Computed values

Formula, Space group, System, Theory, "Distance from the Zr atom to its nearest neighbour, P (charge 0) [Å]", Displacement of the Zr atom from the lattice site (charge 0) [Å], "Distance from the Zr atom to its nearest neighbour, P (charge -1) [Å]", Displacement of the Zr atom from the lattice site (charge -1) [Å]
AlGa3P4, "P-43m, cubic", "Zr-for-Al substitution, ordered alloy", r²SCAN, 2.53, 0.01, 2.53, 0.01